DFT-r2SCAN run on Y2RhIr (P4/mmm, tetragonal) finished: calculated E_g^SOC = 0.00 eV
r2SCAN+rVV10 run on Sc3Bi2 (P4/m, tetragonal) finished: average Sc Bader charge = 1.27 e, average Bi Bader charge = -1.91 e